{"compound": "triethylaluminum adsorbed on the bare aluminum (111) surface", "system": "adsorbed without dissociation, 0.91/nm²", "method": "r²SCAN+rVV10", "remark": "this method missed its lab check; counts from the monomer, though the vapour can be largely dimers", "adsorption energy E_ads (negative = exothermic) [eV]": -0.85}